Computed values

At the transition-state theory on rev-vdW-DF2//r²SCAN+rVV10 level, the reaction OH* + MeSO3H → O3SMe* + H2O (MeSO3H = methanesulfonic acid) on amorphous SiO2 with 4.1 OH/nm² (1.45 nm² slab cell, gas phase at 10 Pa) (remark: not checked against measurements; one patch of a glass that a learned potential made; the slab has a lower form) shows a −kB d ln k_des/d(1/T) of the gaseous product at 250 °C of 0.23 eV and a 250 °C desorption rate constant of the gaseous product, as log10(k/s⁻¹) of 12.8.